Simulation summary

Ga4AlPN6 [R3, rhombohedral] by DFT (LDA) (remark: doubtful: it includes the strain energy of another functional's geometry) -> heat of formation -0.7 eV/atom
InCr4NiSe8 [F-43m, cubic] by DFT-HSE06 (remark: doubtful) -> largest local spin magnetic moment μ_spin 3.171 Bohr magnetons